Compound, Space group, Case, Theory, Theoretical band gap [eV]
Hf2LiN3, "P-3m1, No. 164", -, HSE06, 2.9
AuIr3, "R-3m, No. 166", +1% isotropic strain within the (0001) plane, PBEsol, 0.0
La2SbSe, C2/m, -, mBEEF, 0.0
AlLa2Mg, "P4/mmm, No. 123", -, LDA, 0.0
ordered NaBeAs0.25P0.75, "I4mm, No. 107", -, HSEsol, 2.1
PdIrHfSc, "F-43m, No. 216", -, BLYP+SOC, 0.0
Pb2Cd2S3Se, R-3m, +3.6% shear strain between [1-100] and [0001], PBEsol, 0.5
CaLi2OS, "P4/mmm, No. 123", -, HSE12s, 4.2
AlZn2AgS4, "I-42m, No. 121", -, HSE06, 3.1
MgSr2B2S6, "C2/m, No. 12", -, RS-DDH, 3.1
CrHfAs2, P-3m1, +2% biaxial strain in the (0001) plane, HSE06, 0.0
Al4SbN3, "Cm, No. 8", -, HSE06, 0.0